BEEF-vdW predicts that a slab cut parallel to the (110) plane of Sr-La-Ag compound SrLa4Ag5 (about 8 Å thick, with Cd for the outermost Ag) has a density of states within about 0.2 eV of the Fermi energy of 1.337 states/eV per atom. PBEsol predicts that the Ti-Fe-Ga compound Ti4Fe5Ga (space group P4/mmm, no. 123) has a density of states within about 0.2 eV of the Fermi energy of 0.415 states/eV per atom. r2SCAN predicts that Sr2RhGa (space group R3m) has a density of states within about 0.2 eV of the Fermi energy of 0.674 states/eV per atom. r2SCAN gives the (10-10) face of Cr-Ir compound CrIr5 (space group P-62m, no. 189) (8.1 Å film) a density of states within about 0.2 eV of the Fermi energy of 1.050 states/eV per atom, a spin polarisation of the electronic states near the Fermi level of 18.49 % and a maximum site-projected spin moment of 2.469 Bohr magnetons. PBEsol predicts that the (001) face of Ti-V-Sn compound TiVSn (space group I4/mmm, no. 139) (7.1 Å film) has a density of states within about 0.2 eV of the Fermi energy of 0.820 states/eV per atom. PBEsol predicts that the (10-10) face of TiRhAs (titanium rhodium arsenide) (space group P-62m, no. 189) (16.7 Å film) has a density of states within about 0.2 eV of the Fermi energy of 0.810 states/eV per atom. HSE06 gives the (0001) face of Ta-Mo compound Ta4Mo (space group R-3m, no. 166) (4.7 Å film) a density of states within about 0.2 eV of the Fermi energy of 0.738 states/eV per atom. r2SCAN gives the (001) surface of TaNb2Mo3 (space group Pmma) (9.6 Å film) a density of states within about 0.2 eV of the Fermi energy of 1.171 states/eV per atom.